We ran r2SCAN meta-GGA on SnGe3 (001) (Cmcm, orthorhombic) (8.3 Å film, hydrogen-capped) and found that its surface energy relative to the bulk and H2 molecules is 0.348 J/m². We ran r2SCAN meta-GGA on SiSn (100) (Pnnm, orthorhombic) (12.0 Å film, hydrogen-capped) and found that its surface energy relative to the bulk and H2 molecules is 0.541 J/m². We ran r2SCAN meta-GGA on Si (110) (C2/m, monoclinic) (10.8 Å film, hydrogen-capped) and found that its surface energy relative to the bulk and H2 molecules is 0.081 J/m². We ran r2SCAN+D3(BJ) on the (110) surface of Ge3Si (I-42d) (11.9 Å film, hydrogen-capped) and found that its surface energy relative to the bulk and H2 molecules is 0.409 J/m². When 4H-Ge (10-11) (7.6 Å film, hydrogen-capped) is calculated with PET-MAD-S 1.6 (machine-learned potential), the surface energy relative to the bulk and H2 molecules is 0.483 J/m². We ran optPBE-vdW on SnGe (001) (Pmma, orthorhombic) (6.2 Å film, hydrogen-capped) (remark: doubtful: it includes the strain energy of another functional's geometry) and found that its surface energy relative to the bulk and H2 molecules is 0.962 J/m². When SnGeSi4 (100) (I-4m2, tetragonal) (4.0 Å film, hydrogen-capped) is calculated with r2SCAN meta-GGA, the surface energy relative to the bulk and H2 molecules is 0.198 J/m². When SnGe2 (100) (I-4m2, tetragonal) (6.3 Å film, hydrogen-capped) is calculated with DFT (PBEsol), the surface energy relative to the bulk and H2 molecules is 0.376 J/m². We ran DFT (PBEsol) on SnSi2Ge3 (100) (C2/m, monoclinic) (17.2 Å film, hydrogen-capped) and found that its surface energy relative to the bulk and H2 molecules is 0.469 J/m². When Sn2GeSi (010) (P21/m, monoclinic) (8.6 Å film, hydrogen-capped) is calculated with DFT (PBEsol), the surface energy relative to the bulk and H2 molecules is 0.362 J/m². We ran HSE06 hybrid DFT on GeSi5 (010) (P2/c, monoclinic) (10.9 Å film, hydrogen-capped) (remark: doubtful: the cell's symmetry or starting geometry may have kept it from a lower structure) and found that its surface energy relative to the bulk and H2 molecules is 0.530 J/m². When Sn2Si5 (100) (C2/m, monoclinic) (16.4 Å film, hydrogen-capped) is calculated with DFT (PBEsol), the surface energy relative to the bulk and H2 molecules is 0.395 J/m². We ran MACE-MPA-0 (machine-learned potential) on the (010) surface of SiGe (Cm) (7.9 Å film, hydrogen-capped) and found that its surface energy relative to the bulk and H2 molecules is 0.171 J/m². We ran PET-OMat-S (machine-learned potential) on Sn3Ge2Si (100) (I-4m2, tetragonal) (4.3 Å film, hydrogen-capped) and found that its surface energy relative to the bulk and H2 molecules is 0.285 J/m². We ran PET-OMat-S (machine-learned potential) on the (010) surface of Si3Ge2Sn (Cm) (8.0 Å film, hydrogen-capped) and found that its surface energy relative to the bulk and H2 molecules is 0.139 J/m². When Ge5Si (001) (P21, monoclinic) (11.8 Å film, hydrogen-capped) is calculated with PET-OMAD-S (machine-learned potential) (remark: doubtful: the cells may differ in a second way, such as a distortion that only some of them made, so their differences needn't come from the stated change), the surface energy relative to the bulk and H2 molecules is 0.395 J/m². We ran PBEsol+D3(BJ) on SnGe4C (100) (I-4m2, tetragonal) (7.6 Å film, hydrogen-capped) (remark: doubtful: it includes the strain energy of another functional's geometry) and found that its surface energy relative to the bulk and H2 molecules is 0.044 J/m². We ran PET-MAD-S 1.6 (machine-learned potential) on SnSiGe2 (010) (Pmc21, orthorhombic) (7.1 Å film, hydrogen-capped) and found that its surface energy relative to the bulk and H2 molecules is 0.461 J/m². We ran SevenNet-l3i5 (machine-learned potential) on SnGe4 (101) (I41/a, tetragonal) (9.9 Å film, hydrogen-capped) and found that its surface energy relative to the bulk and H2 molecules is 0.593 J/m². We ran PET-OMAD-S (machine-learned potential) on α-Sn (311) (5.9 Å film, hydrogen-capped) and found that its surface energy relative to the bulk and H2 molecules is 0.583 J/m². When SnGe4Si (100) (I-4m2, tetragonal) (6.1 Å film, hydrogen-capped) is calculated with LAK (remark: doubtful: it includes the strain energy of another functional's geometry), the surface energy relative to the bulk and H2 molecules is 0.226 J/m². When Sn3Ge4 (100) (C2/m, monoclinic) (14.1 Å film, hydrogen-capped) is calculated with PET-MAD-S 1.6 (machine-learned potential), the surface energy relative to the bulk and H2 molecules is 0.505 J/m². We ran DFT (PBEsol) on GeSi3 (001) (Pmmn, orthorhombic) (21.9 Å film, hydrogen-capped) (remark: doubtful: the cell's symmetry or starting geometry may have kept it from a lower structure) and found that its surface energy relative to the bulk and H2 molecules is 0.570 J/m².